Simulation summary

Task: estimate the transition-state theory with Eckart tunneling on CCSD(T)//ωB97X-D3(BJ) result for the metathesis reaction MoO2F2 + AlH3 → MoH(O)2F + AlH2F in the gas phase (remark: not checked against measurements; in ωB97M-V at 300 °C it's limited by collisions, so only an upper bound; overstated, as the saddle lies below the reactants; the pair may be trapped as a complex; a second search found a slower path, over a saddle; its basis overbinds saddles with such heavy atoms, so the barrier is probably too low).
Answer: log₁₀[k_∞(100 °C)/(cm³ molec⁻¹ s⁻¹)] -9.4, log₁₀[k_∞(200 °C)/(cm³ molec⁻¹ s⁻¹)] -9.3, log₁₀[k_∞(300 °C)/(cm³ molec⁻¹ s⁻¹)] -9.3 and log₁₀[k_∞(400 °C)/(cm³ molec⁻¹ s⁻¹)] -9.2

Q: What does transition-state theory with Eckart tunneling on CCSD(T)//ωB97X-D3(BJ) give for the gas-phase reaction HfCl4 + SiH3OSiOSiH3 → Hf(SiCl(OSiH3)2)Cl3 (second reactant: a molecular model of a twofold Si, which is a silylene; surface modeled: silica) (remark: not checked against measurements; overstated, as the saddle lies below the reactants; its basis overbinds saddles with such heavy atoms, so the barrier is probably too low)?
A: The log₁₀[k_∞(100 °C)/(cm³ molec⁻¹ s⁻¹)] is -10.5, the log₁₀[k_∞(200 °C)/(cm³ molec⁻¹ s⁻¹)] is -11.5, the log₁₀[k_∞(300 °C)/(cm³ molec⁻¹ s⁻¹)] is -12.2 and the log₁₀[k_∞(400 °C)/(cm³ molec⁻¹ s⁻¹)] is -12.7.

Task: estimate the transition-state theory with Eckart tunneling on PBE0-D3(BJ)//ωB97X-D3(BJ) result for the gas-phase oxidative addition Mo(CO)5 + SiH4 → MoH(SiH3)(CO)5 (remark: the same calculation in ωB97M-V missed its lab check on rates; a far lower saddle may exist; may be far slower at low pressure).
Answer: log₁₀[k_∞(100 °C)/(cm³ molec⁻¹ s⁻¹)] -16.7, log₁₀[k_∞(200 °C)/(cm³ molec⁻¹ s⁻¹)] -15.8, log₁₀[k_∞(300 °C)/(cm³ molec⁻¹ s⁻¹)] -15.2 and log₁₀[k_∞(400 °C)/(cm³ molec⁻¹ s⁻¹)] -14.7

Q: What does transition-state theory with Eckart tunneling on r²SCAN-D4//ωB97X-D3(BJ) give for the gas-phase addition pathway from MoO2I2 + HCl to MoO(OH)ClI2 (remark: not checked against measurements; part of the path wasn't followed, so the barrier may be higher; may be far slower at low pressure)?
A: The log₁₀[k_∞(100 °C)/(cm³ molec⁻¹ s⁻¹)] is -19.4, the log₁₀[k_∞(200 °C)/(cm³ molec⁻¹ s⁻¹)] is -18.1, the log₁₀[k_∞(300 °C)/(cm³ molec⁻¹ s⁻¹)] is -17.3 and the log₁₀[k_∞(400 °C)/(cm³ molec⁻¹ s⁻¹)] is -16.7.

Task: estimate the transition-state theory with Eckart tunneling on PBE0-D3(BJ)//ωB97X-D3(BJ) result for the metathesis reaction HfCl4 + SiH2I2 → HfCl3I + SiH2ClI in the gas phase (remark: not checked against measurements).
Answer: log₁₀[k_∞(100 °C)/(cm³ molec⁻¹ s⁻¹)] -25.1, log₁₀[k_∞(200 °C)/(cm³ molec⁻¹ s⁻¹)] -22.9, log₁₀[k_∞(300 °C)/(cm³ molec⁻¹ s⁻¹)] -21.5 and log₁₀[k_∞(400 °C)/(cm³ molec⁻¹ s⁻¹)] -20.5

Task: estimate the transition-state theory with Eckart tunneling on ωB97M-V//ωB97X-D3(BJ) result for the conversion of Rh(acac)(CO) to Rh(C2H5)(acac)I(CO) by vapor-phase oxidative addition of CH3CH2I (acac: acetylacetonate) (remark: this method missed its lab check on rates; overstated, as the saddle lies below the reactants; may be far slower at low pressure; backside and radical paths weren't searched).
Answer: log₁₀[k_∞(100 °C)/(cm³ molec⁻¹ s⁻¹)] -12.2, log₁₀[k_∞(200 °C)/(cm³ molec⁻¹ s⁻¹)] -12.9, log₁₀[k_∞(300 °C)/(cm³ molec⁻¹ s⁻¹)] -13.3 and log₁₀[k_∞(400 °C)/(cm³ molec⁻¹ s⁻¹)] -13.6

Task: estimate the transition-state theory with Eckart tunneling on PW6B95-D3(BJ)//ωB97X-D3(BJ) result for the homogeneous gas-phase protolytic reaction between RuCl4 and CH3OH producing Ru(CH3O)Cl3 and HCl (remark: the same calculation in ωB97M-V missed its lab check on rates; a ground state's spin is unsure).
Answer: log₁₀[k_∞(100 °C)/(cm³ molec⁻¹ s⁻¹)] -17.4, log₁₀[k_∞(200 °C)/(cm³ molec⁻¹ s⁻¹)] -16.6, log₁₀[k_∞(300 °C)/(cm³ molec⁻¹ s⁻¹)] -16.0 and log₁₀[k_∞(400 °C)/(cm³ molec⁻¹ s⁻¹)] -15.6

Task: estimate the transition-state theory with Eckart tunneling on CCSD(T)//ωB97X-D3(BJ) result for the gas-phase silylation reaction Ti(CH3)Cl3 + SiH4 → Ti(SiH3)(CH3)Cl2 + HCl (remark: not checked against measurements; its basis overbinds saddles with such heavy atoms, so the barrier is probably too low).
Answer: log₁₀[k_∞(100 °C)/(cm³ molec⁻¹ s⁻¹)] -40.4, log₁₀[k_∞(200 °C)/(cm³ molec⁻¹ s⁻¹)] -34.6, log₁₀[k_∞(300 °C)/(cm³ molec⁻¹ s⁻¹)] -30.8 and log₁₀[k_∞(400 °C)/(cm³ molec⁻¹ s⁻¹)] -28.0

Q: What does transition-state theory with Eckart tunneling on PBE0-D3(BJ)//ωB97X-D3(BJ) give for the conversion of Ir(acac)(CO)2 to IrH(acac)Cl(CO)2 by vapor-phase oxidative addition of HCl (acac: acetylacetonate) (remark: the same calculation in ωB97M-V missed its lab check on rates; may be far slower at low pressure)?
A: The log₁₀[k_∞(100 °C)/(cm³ molec⁻¹ s⁻¹)] is -23.1, the log₁₀[k_∞(200 °C)/(cm³ molec⁻¹ s⁻¹)] is -21.0, the log₁₀[k_∞(300 °C)/(cm³ molec⁻¹ s⁻¹)] is -19.6 and the log₁₀[k_∞(400 °C)/(cm³ molec⁻¹ s⁻¹)] is -18.6.

Task: estimate the transition-state theory with Eckart tunneling on r²SCAN-D4//ωB97X-D3(BJ) result for the gas-phase abstraction Ru(EtCp)(dmpd) + CH3 → Ru(cyclo[C(CHCH3)CHCHCHCH])(dmpd) + CH4 (dmpd: 2,4-dimethylpentadienyl) (remark: not checked against measurements).
Answer: log₁₀[k_∞(100 °C)/(cm³ molec⁻¹ s⁻¹)] -16.2, log₁₀[k_∞(200 °C)/(cm³ molec⁻¹ s⁻¹)] -15.7, log₁₀[k_∞(300 °C)/(cm³ molec⁻¹ s⁻¹)] -15.3 and log₁₀[k_∞(400 °C)/(cm³ molec⁻¹ s⁻¹)] -14.9

Q: What does transition-state theory with Eckart tunneling on r²SCAN-D4//ωB97X-D3(BJ) give for the gas-phase reaction HfI4 + cyclo[OSiH2OSiH2] → Hf(OSiH2OSiH2I)I3 (second reactant: a molecular model of a siloxane ring of two Si; surface modeled: silica) (remark: not checked against measurements; overstated, as the saddle lies below the reactants)?
A: The log₁₀[k_∞(100 °C)/(cm³ molec⁻¹ s⁻¹)] is -9.9, the log₁₀[k_∞(200 °C)/(cm³ molec⁻¹ s⁻¹)] is -10.5, the log₁₀[k_∞(300 °C)/(cm³ molec⁻¹ s⁻¹)] is -11.1 and the log₁₀[k_∞(400 °C)/(cm³ molec⁻¹ s⁻¹)] is -11.5.

Q: What does transition-state theory with Eckart tunneling on PBE0-D3(BJ)//ωB97X-D3(BJ) give for the gas-phase addition Ta((CH3)3CN)(N(CH3)2)3 + BH3 → TaH(BH2NC(CH3)3)(N(CH3)2)3 (remark: not checked against measurements; in ωB97M-V at 300 °C it's limited by collisions, so only an upper bound; part of the path wasn't followed, so the barrier may be higher; overstated, as the saddle lies below the reactants; may be far slower at low pressure; the pair may be trapped as a complex)?
A: The log₁₀[k_∞(100 °C)/(cm³ molec⁻¹ s⁻¹)] is -9.2, the log₁₀[k_∞(200 °C)/(cm³ molec⁻¹ s⁻¹)] is -9.2, the log₁₀[k_∞(300 °C)/(cm³ molec⁻¹ s⁻¹)] is -9.1 and the log₁₀[k_∞(400 °C)/(cm³ molec⁻¹ s⁻¹)] is -9.1.

Q: What does transition-state theory with Eckart tunneling on PBE0-D3(BJ)//ωB97X-D3(BJ) give for the gas-phase ligand exchange MoO2I2 + SiH(CH3)3 → MoH(O)2I + SiI(CH3)3 (remark: not checked against measurements)?
A: The log₁₀[k_∞(100 °C)/(cm³ molec⁻¹ s⁻¹)] is -25.2, the log₁₀[k_∞(200 °C)/(cm³ molec⁻¹ s⁻¹)] is -23.1, the log₁₀[k_∞(300 °C)/(cm³ molec⁻¹ s⁻¹)] is -21.7 and the log₁₀[k_∞(400 °C)/(cm³ molec⁻¹ s⁻¹)] is -20.6.

Task: estimate the transition-state theory with Eckart tunneling on PW6B95-D3(BJ)//ωB97X-D3(BJ) (ωB97X-V for some structures) result for the gas-phase oxidative addition MoCp(CO)(NO) + CH3CH2I → Mo(C2H5)CpI(CO)(NO) (remark: the same calculation in ωB97M-V missed its lab check on rates; may be far slower at low pressure; backside and radical paths weren't searched).
Answer: log₁₀[k_∞(100 °C)/(cm³ molec⁻¹ s⁻¹)] -15.4, log₁₀[k_∞(200 °C)/(cm³ molec⁻¹ s⁻¹)] -15.4, log₁₀[k_∞(300 °C)/(cm³ molec⁻¹ s⁻¹)] -15.5 and log₁₀[k_∞(400 °C)/(cm³ molec⁻¹ s⁻¹)] -15.5

Task: estimate the transition-state theory with Eckart tunneling on ωB97M-V//ωB97X-D3(BJ) result for the gas-phase reaction Si(OCH3)3(CH2CH2CH3) + Si(OH)(OSiH3)3 → Si(OCH3)2(CH2CH2CH3)(OSi(OSiH3)3) + CH3OH (second reactant: a molecular model of a lone silanol; surface modeled: silica) (remark: not checked against measurements).
Answer: log₁₀[k_∞(100 °C)/(cm³ molec⁻¹ s⁻¹)] -26.6, log₁₀[k_∞(200 °C)/(cm³ molec⁻¹ s⁻¹)] -25.0, log₁₀[k_∞(300 °C)/(cm³ molec⁻¹ s⁻¹)] -23.9 and log₁₀[k_∞(400 °C)/(cm³ molec⁻¹ s⁻¹)] -23.0

Task: estimate the transition-state theory with Eckart tunneling on PBE0-D3(BJ)//ωB97X-D3(BJ) result for the gas-phase reaction HfCpCl3 + HOSiH2OSiH2OH → Hf(OSiH2OSiH2OH)CpCl2 + HCl (second reactant: a molecular model of a pair of neighbouring silanols; surface modeled: silica) (remark: not checked against measurements; a proton relay through the neighboring OH wasn't searched, and can be far lower; another of the model's groups binds in the highest saddle, which may lie too low; overstated, as the saddle lies below the reactants).
Answer: log₁₀[k_∞(100 °C)/(cm³ molec⁻¹ s⁻¹)] -14.4, log₁₀[k_∞(200 °C)/(cm³ molec⁻¹ s⁻¹)] -15.1, log₁₀[k_∞(300 °C)/(cm³ molec⁻¹ s⁻¹)] -15.6 and log₁₀[k_∞(400 °C)/(cm³ molec⁻¹ s⁻¹)] -15.8

Q: What does transition-state theory with Eckart tunneling on r²SCAN-D4//ωB97X-D3(BJ) give for the gas-phase ligand exchange RuF5 + SiH2Cl2 → RuHF4 + SiHCl2F (remark: not checked against measurements; overstated, as the saddle lies below the reactants)?
A: The log₁₀[k_∞(100 °C)/(cm³ molec⁻¹ s⁻¹)] is -9.6, the log₁₀[k_∞(200 °C)/(cm³ molec⁻¹ s⁻¹)] is -9.7, the log₁₀[k_∞(300 °C)/(cm³ molec⁻¹ s⁻¹)] is -10.2 and the log₁₀[k_∞(400 °C)/(cm³ molec⁻¹ s⁻¹)] is -10.9.

Q: What does transition-state theory with Eckart tunneling on PBE0-D3(BJ)//ωB97X-D3(BJ) give for the gas-phase protolysis Ru(EtCp)2 + HI → Ru(EtCp)I + EtCpH (EtCpH: 1-ethylcyclopentadiene) (remark: the same calculation in ωB97M-V missed its lab check on rates)?
A: The log₁₀[k_∞(100 °C)/(cm³ molec⁻¹ s⁻¹)] is -28.7, the log₁₀[k_∞(200 °C)/(cm³ molec⁻¹ s⁻¹)] is -24.4, the log₁₀[k_∞(300 °C)/(cm³ molec⁻¹ s⁻¹)] is -22.4 and the log₁₀[k_∞(400 °C)/(cm³ molec⁻¹ s⁻¹)] is -21.0.

Task: estimate the transition-state theory with Eckart tunneling on PBE0-D3(BJ)//ωB97X-D3(BJ) result for the gas-phase protolysis Pt(acac)2 + HCl → Pt(acac)Cl + Hacac (Hacac: acetylacetone (enol), acac: acetylacetonate) (remark: the same calculation in ωB97M-V missed its lab check on rates).
Answer: log₁₀[k_∞(100 °C)/(cm³ molec⁻¹ s⁻¹)] -27.5, log₁₀[k_∞(200 °C)/(cm³ molec⁻¹ s⁻¹)] -24.4, log₁₀[k_∞(300 °C)/(cm³ molec⁻¹ s⁻¹)] -22.4 and log₁₀[k_∞(400 °C)/(cm³ molec⁻¹ s⁻¹)] -20.9

Q: What does transition-state theory with Eckart tunneling on PBE0-D3(BJ)//ωB97X-D3(BJ) give for the metathesis reaction MoCl4 + SiH(CH3)3 → MoHCl3 + SiCl(CH3)3 in the gas phase (remark: not checked against measurements)?
A: The log₁₀[k_∞(100 °C)/(cm³ molec⁻¹ s⁻¹)] is -23.3, the log₁₀[k_∞(200 °C)/(cm³ molec⁻¹ s⁻¹)] is -21.6, the log₁₀[k_∞(300 °C)/(cm³ molec⁻¹ s⁻¹)] is -20.4 and the log₁₀[k_∞(400 °C)/(cm³ molec⁻¹ s⁻¹)] is -19.5.

Task: estimate the transition-state theory with Eckart tunneling on ωB97M-V//ωB97X-D3(BJ) result for the gas-phase silylation Si(OCH3)4 + Si2H6 → CH3OSi(OCH3)(SiH3)OCH3 + SiH3OCH3 (remark: not checked against measurements).
Answer: log₁₀[k_∞(100 °C)/(cm³ molec⁻¹ s⁻¹)] -41.0, log₁₀[k_∞(200 °C)/(cm³ molec⁻¹ s⁻¹)] -35.5, log₁₀[k_∞(300 °C)/(cm³ molec⁻¹ s⁻¹)] -31.9 and log₁₀[k_∞(400 °C)/(cm³ molec⁻¹ s⁻¹)] -29.4

Q: What does transition-state theory with Eckart tunneling on PBE0-D3(BJ)//ωB97X-D3(BJ) give for the metathesis reaction SiCl(CH3)3 + Al(CH3)3 → Si(CH3)4 + Al(CH3)2Cl in the gas phase (remark: not checked against measurements)?
A: The log₁₀[k_∞(100 °C)/(cm³ molec⁻¹ s⁻¹)] is -28.1, the log₁₀[k_∞(200 °C)/(cm³ molec⁻¹ s⁻¹)] is -25.4, the log₁₀[k_∞(300 °C)/(cm³ molec⁻¹ s⁻¹)] is -23.6 and the log₁₀[k_∞(400 °C)/(cm³ molec⁻¹ s⁻¹)] is -22.3.

Task: estimate the transition-state theory with Eckart tunneling on PBE0-D3(BJ)//ωB97X-D3(BJ) result for the gas-phase reaction Si(CH3)3(N(CH3)2) + SiH(OSiH3)3 → Si(CH3)3(Si(OSiH3)3) + HN(CH3)2 (second reactant: a molecular model of a hydride; surface modeled: silica) (remark: not checked against measurements).
Answer: log₁₀[k_∞(100 °C)/(cm³ molec⁻¹ s⁻¹)] -40.9, log₁₀[k_∞(200 °C)/(cm³ molec⁻¹ s⁻¹)] -35.7, log₁₀[k_∞(300 °C)/(cm³ molec⁻¹ s⁻¹)] -32.3 and log₁₀[k_∞(400 °C)/(cm³ molec⁻¹ s⁻¹)] -29.9

Q: What does transition-state theory with Eckart tunneling on PBE0-D3(BJ)//ωB97X-D3(BJ) give for the gas-phase silylation reaction RhCl(PF3)2 + SiH4 → Rh(SiH3)(PF3)2 + HCl (remark: not checked against measurements)?
A: The log₁₀[k_∞(100 °C)/(cm³ molec⁻¹ s⁻¹)] is -14.0, the log₁₀[k_∞(200 °C)/(cm³ molec⁻¹ s⁻¹)] is -13.2, the log₁₀[k_∞(300 °C)/(cm³ molec⁻¹ s⁻¹)] is -13.0 and the log₁₀[k_∞(400 °C)/(cm³ molec⁻¹ s⁻¹)] is -12.9.